Within ωB97M-V/SMD//B3LYP-D4, the second intermediate in the aqueous cleavage of the Sc-O bond of Sc(OH)2(H2O)-OSi(OH)3 (a cluster model of a silicate of Sc) by H2O2 (keeping its O-O bond) (3 further explicit waters, etchant at 1 mol/L, a path on which the metal first binds the new group; at this point: with the bond whole and a new group other than water on the metal) is found to have a WBI(Sc–O_leaving) of 0.53, an intrinsic atomic orbital (IAO) charge on the Sc center of 1.34 e and a partial charge on the leaving oxygen from intrinsic atomic orbital analysis of -1.00 e.